Computed values

AuSb2S2 (P-1) was studied in LDA, where its density of states within about 0.4 eV of the Fermi energy equals 0.248 states/eV per atom.
Within MS-B86bl, V_N^× (next to 2 Mo and 3 Zr) in zirconium molybdenum nitride (ZrMoN2) (P-6m2, #187) (32-atom cell, from the pure elements) (remark: doubtful: it includes the strain energy of another functional's geometry) is found to have an E_f of 1.43 eV.
A (010) film of Sc6SiSe5 (about 12 Å thick ({110} on the underlying cubic axes)) was studied in PBEsol, where its density of states within about 0.2 eV of the Fermi energy equals 0.606 states/eV per atom.
Within r2SCAN, the (100) surface of WRhPt (I4mm) (6.9 Å film) is found to have a γ_surf of 2.80 J/m².
Within SevenNet-0 (machine-learned potential), a neutral Cr-on-Mn antisite (site 1 of 2) in Mn2CrGeS6 (R3) (30-atom cell, from the pure elements) is found to have an E_f of -0.17 eV.
The (010) surface of Ca5S4Se (C2/m) (4.0 Å film) was studied in PBEsol+D3, where its calculated direct band gap equals 3.269 eV.
Within PET-OMat-S (machine-learned potential), the (101) surface of Hf8Sn (I4/mmm) (7.8 Å film) is found to have a γ_surf of 1.75 J/m².
Mg_Ga^× (6-fold site) in Mg-Ni-Ga compound MgNi6Ga8 (R-3, #148) (30-atom cell, from the pure elements) was studied in PET-OMat-S (machine-learned potential), where its E_f equals 0.38 eV.